According to hybrid DFT (HSE06), a (001) slab of Mo2 O6 W1 (P42/mnm, #136) (t_film = 4.0 Å) has an electronic DOS in a window of about ±0.2 eV centered on the Fermi energy of 0.140 states/eV per atom.
At the DFT (PBEsol) level, a (110) slab of Cs1 Mg1 Na1 O2 (C2/c, #15) (t_film = 10.0 Å) shows an E_surf of 0.41 J m⁻².
At the DFT (LDA) level, a neutral Si interstitial in SnGeSi8 (P1) (30-atom cell, from the pure elements) (remark: doubtful: it includes the strain energy of another functional's geometry) shows an E_form of 3.09 eV.
According to hybrid DFT (HSE06), a (110) slab of Al4 Au1 Sc5 (P4/mmm, #123) (t_film = 4.8 Å) has an electronic DOS in a window of about ±0.2 eV centered on the Fermi energy of 0.638 states/eV per atom.
According to rVV10, Sb substituting for Se (site 2 of 2) in SeO2 (Pmc21) (1 in 8) has a total spin magnetic moment of the cell of 1 μ_B and a maximum site-projected spin moment of 0.248 μ_B.
In the lab, bulk TlGaSe2 (C2/c) shows a band gap of 1.93 eV. At the WC level, a (100) slab of thallium gallium diselenide (I4/mcm, #140) (t_film = 11.9 Å) shows a calculated E_gap of 0.66 eV.
According to GAM, Cd1 Hg1 Se4 Zn2 (Pm, #6) has a G_VRH of 17.17 GPa, a Young's modulus E in the Hill approximation of 45.00 GPa, a highest zone-center phonon frequency of the computed cell of 178.9 cm^-1, an isotropic Poisson ratio (VRH) of 0.310, a longitudinal wave velocity of the polycrystalline aggregate of 3.356 km/s and a transverse sound velocity v_t of the polycrystalline aggregate of 1.760 km/s.
According to DFT (PBEsol), a (0001) slab of Ni3Ti-type ZrPd3 (t_film = 20.7 Å) has an electronic DOS in a window of about ±0.2 eV centered on the Fermi energy of 0.190 states/eV per atom.